DFT results

Calculations on a manganese–fluorine defect pair (Mn_{Ga}–F_{i}) in GaN (charge 0, spin 3/2, about Cs symmetry, nucleus: Ga with 4 N at 1.93 to 1.96 Å, 3.19 Å from the atom with the most spin, mean of 2 alike) with DFT-HSE06 yield a CQ(⁶⁹Ga) of 7.60 MHz, a η of 0.67, a net unpaired spin inside the atomic Voronoi polyhedron of 0.003 electrons, a s-projected spin magnetization within the atom's PAW sphere of 0.003 electrons, an atomic p spin population ρp (PAW sphere) of 0.002 electrons and an integrated d spin density inside the atomic PAW sphere of -0.003 electrons.
With r2SCAN on HSE06 geometries, we obtain for gallium-site rhenium (Re_{Ga}) in beta-Ga2O3 in C2/m, #12 (charge +2, spin 1, on the Ga site with 6 O at a mean 2.00 Å, about C1 symmetry, nucleus: Ga with 6 O at 1.90 to 2.12 Å, 3.13 Å from the atom with the most spin) a CQ(⁶⁹Ga) of 16.8 MHz and a net unpaired spin inside the atomic Voronoi polyhedron of 0.015 electrons.